Computed values

Calculations on CH3O adsorbed on Ru(10-15) precovered with 1.2 dmbd per nm² (1.69 nm² cell, dmbd: 2,3-dimethylbutadiene) with r²SCAN+rVV10//rev-vdW-DF2 (remark: the same calculation in rev-vdW-DF2 missed its lab check on clean surfaces; the clean surface's cell may differ in width) yield a change in adsorption energy from the clean surface (positive if weaker) of -0.03 eV.

With r²SCAN+rVV10//rev-vdW-DF2, we obtain for HCO adsorbed on Ir(111) precovered with 2.5 Me-amd per nm² (1.61 nm² cell, Me-amd: N,N'-dimethylacetamidinate) (remark: the same calculation in rev-vdW-DF2 missed its lab check on clean surfaces; the clean surface's cell may differ in width) a change in adsorption energy from the clean surface (positive if weaker) of 0.03 eV.

Calculations on Mo(acac)3* on Mo(110) with 14.3 Al* per nm² (1.75 nm² cell, acac: acetylacetonate) with rev-vdW-DF2 (remark: this method missed its lab check on clean surfaces; it binds differently on the clean surface) yield a change in adsorption energy from the clean surface (positive if weaker) of 6.15 eV.

With optB88-vdW//rev-vdW-DF2, we obtain for CH3OH adsorbed on Rh(111) precovered with 1.9 (Cp) per nm² (1.57 nm² cell) (remark: the same calculation in rev-vdW-DF2 missed its lab check on clean surfaces; the clean surface's cell may differ in width; it binds differently on the clean surface) a change in adsorption energy from the clean surface (positive if weaker) of 0.08 eV.